First-principles data

Calculations on a freestanding (101)-oriented tetragonal HfO2 (P42/nmc) thin film with a thickness of 5 cation layers (indexed on a 3.6 × 3.6 × 5.2 Å cell, with 4 × (O replaced by 2 F) on each face per 45 Å² cell) with r2SCAN+rVV10 (remark: not checked against measurements; it may have no barrier to the lower form; only metastable) yield a mean bond length of F bound to 2 cations (inside the film) of 2.16 Å and a mean Bader charge of F bound to 2 cations (inside the film) of -0.78 e. With r2SCAN+rVV10, we obtain for an unsupported 6-cation-layer (100) slab cleaved from ferroelectric o-ZrO2 (Pca21) (polar axis c, with 1 × (O replaced by 2 F) on each face per 26 Å² cell) (remark: not checked against measurements) an average bond length of 2-fold coordinated surface F of 2.13 angstrom, an average Bader charge of 2-fold coordinated surface F of -0.76 e, an average bond length of 2-fold coordinated surface O of 1.95 angstrom, an average Bader charge of 2-fold coordinated surface O of -1.16 e, an average bond length of 3-fold coordinated surface O of 2.14 angstrom and an average Bader charge of 3-fold coordinated surface O of -1.35 e.